Calculations on hexagonal Ta5Si3 with PBE yield a density of states within about 0.4 eV of the Fermi level of 0.612 states/eV per atom.
With LDA, we obtain for NbSnBi (space group Cc) a density of states within about 0.4 eV of the Fermi level of 0.464 states/eV per atom.
With LDA, we obtain for IrO2 (space group Pa-3) a density of states within about 0.4 eV of the Fermi level of 0.621 states/eV per atom.
With optB88-vdW, we obtain for ordered BaFe2S1.5Se1.5 (space group Amm2) ([010], [001] shear strain component = +4.5%) (remark: doubtful) a density of states within about 0.4 eV of the Fermi level of 0.661 states/eV per atom.
With PBE+D3, we obtain for AlB2As3 (space group R32) a density of states within about 0.4 eV of the Fermi level of 0.329 states/eV per atom.
Calculations on MgAl3B8 (space group Pmmm) (biaxially strained by +3.6% in the (001) plane) with PBE yield a density of states within about 0.4 eV of the Fermi level of 0.127 states/eV per atom, an energy relative to the unstrained cell of 29.97 meV/atom and a mean in-plane stress, positive in tension of 14.12 GPa.
With LAK, we obtain for HfTiVN3 (space group C2/c) a density of states within about 0.4 eV of the Fermi level of 0.330 states/eV per atom, a spin polarisation near the Fermi level of 4.94 % and a largest spin moment on one atom of 1.901 μB.
With PBEsol, we obtain for TaSbSe5 (space group P2/m) a density of states within about 0.4 eV of the Fermi level of 0.431 states/eV per atom.